SnO2 (P42/mnm) with Mo on 6.25% of the Sn sites (1.7×10²¹ cm⁻³), periodic array of neutral dopants, at the undoped r2SCAN lattice, no spin-orbit coupling by HSE06 on r2SCAN geometries (remark: not checked against measurements) → mean energy of the majority-spin Mo d level in the conduction band (above the valence band edge) 4.26 eV, bottom of the majority-spin Mo d level in the conduction band (above the valence band edge) 4.16 eV, top of the majority-spin Mo d level in the conduction band (above the valence band edge) 4.35 eV, filling of the majority-spin Mo d level in the conduction band 0.0 %, share on Mo of the majority-spin Mo d level in the conduction band 60 %
SnO2 (P42/mnm) with Mo on 3.12% of the Sn sites (8.6×10²⁰ cm⁻³), periodic array of neutral dopants, at the undoped r2SCAN lattice, no spin-orbit coupling by LAK on r2SCAN geometries (remark: not checked against measurements) → mean energy of the majority-spin Mo d level in the conduction band (above the valence band edge) 2.99 eV, bottom of the majority-spin Mo d level in the conduction band (above the valence band edge) 2.98 eV, top of the majority-spin Mo d level in the conduction band (above the valence band edge) 3.00 eV, filling of the majority-spin Mo d level in the conduction band 0.0 %, share on Mo of the majority-spin Mo d level in the conduction band 78 %